- LaClO6S in C2/m, no spin: r2SCAN+rVV10 mass density 3.55 g/cc, cohesive energy 4.63 eV atom⁻¹
- Pt3Y2Si in Pmc2_1, no spin: r2SCAN theoretical band gap 0.00 eV